Computed values

We ran DFT-r2SCAN on Y3Zn2Al2Ge4As in R3m and found that its energy of formation is -0.65 eV/atom.

We ran r2SCAN+rVV10 on SnTaTe2 in P-6m2 and found that its energy of formation is -0.22 eV/atom.

When sodium auride (NaAu) in Fm-3m is calculated with DFT-r2SCAN, the energy of formation is -0.14 eV/atom.

We ran DFT-HSE06 on CdGaAsTe in R3m and found that its energy of formation is -0.39 eV/atom.

When Zn4Ga2Te5 in I41/amd is calculated with r2SCAN+rVV10, the energy of formation is -0.45 eV/atom.

When ThAu2Sn in Fm-3m is calculated with DFT-r2SCAN, the energy of formation is -0.66 eV/atom.

When NaAlTi7O16 in Pmm2 is calculated with B3LYP, the energy of formation is -3.23 eV/atom.

When Ti2Co2SnSe in P-4m2 is calculated with DFT-r2SCAN, the energy of formation is -0.56 eV/atom.

We ran r2SCAN+rVV10 on Sc3SiB5 in Amm2 and found that its energy of formation is -0.84 eV/atom.

When LiMg2Si4As7 in P21 is calculated with DFT (LDA), the energy of formation is -0.26 eV/atom.

We ran DFT-r2SCAN on Ca2BiVO6 in Cmc21 and found that its energy of formation is -2.71 eV/atom.

When BaOs4B4 in P42/n is calculated with BEEF-vdW, the energy of formation is -0.14 eV/atom.

When ordered Ga0.5Al0.5Sb in I-42d is calculated with r2SCAN+rVV10, the energy of formation is -0.22 eV/atom.

When Mg4NiGe in Cmce is calculated with DFT-r2SCAN, the energy of formation is -0.19 eV/atom.

When ZnAlON in Pca21 is calculated with DFT-r2SCAN, the energy of formation is -1.69 eV/atom.

We ran DFT-r2SCAN on KMnSe2 in R-3m and found that its energy of formation is -1.02 eV/atom.

We ran DFT-r2SCAN on Cs2Ga2O(AsO4)2 in P-1 and found that its energy of formation is -1.83 eV/atom.

When AlB2-type YB2 in P6/mmm is calculated with DFT-r2SCAN, the energy of formation is -0.63 eV/atom.

We ran DFT-r2SCAN on Cs3Al3OSe5 in P-1 and found that its energy of formation is -1.60 eV/atom.

When In2GaAlSiTe4 in P1 is calculated with DFT-r2SCAN, the energy of formation is -0.38 eV/atom.

When NaNi4O5 in P-1 is calculated with DFT-r2SCAN, the energy of formation is -1.23 eV/atom.

We ran DFT-r2SCAN on NaBaBr3 in Cmcm and found that its energy of formation is -2.23 eV/atom.

When ZnAlB6 in Cmce is calculated with DFT-r2SCAN, the energy of formation is 0.17 eV/atom.

When Bi2S3 in R-3m is calculated with r2SCAN+rVV10, the energy of formation is -0.42 eV/atom. Experimentally, Bi2S3 (bismuthinite, Pnma) has a formation enthalpy of -143.1 kJ/mol.